First-principles data

- orthorhombic HfZr5Al2N2 (space group Amm2, No. 38): AM05 (remark: doubtful: it includes the strain energy of another functional's geometry) excess enthalpy over a mechanical mixture of Cmcm Hf3AlN and Cmcm Zr3AlN 0.300 meV/atom